{"formula": "ordered Al₁.₅Ga₀.₅Se₃", "sg": "Cm", "xc": "HSE06", "hole mass (harmonic mean over directions) [m_e]": 0.555, "energy of mixing from Ga2Se3 and Al2Se3 in the I41md structure [meV/atom]": 0.974}
{"formula": "W₂ZnMo₃V₆", "sg": "Immm", "xc": "HSE06", "volume [Å³/atom]": 14.1}
{"formula": "As₄Se₇", "sg": "P-1", "xc": "r2SCAN+D3(BJ)", "formation energy [eV/atom]": 0.05}
{"formula": "Ga5Al2P4As3", "sg": "R3m", "xc": "PET-OMAD-S (machine-learned potential)", "shear modulus (Hill average) [GPa]": 40.93, "Young's modulus (Hill average) [GPa]": 103.5, "elastic constant C11 [GPa]": 136.6, "elastic constant C12 [GPa]": 46.53, "elastic constant C13 [GPa]": 36.73, "elastic constant C33 [GPa]": 145.7}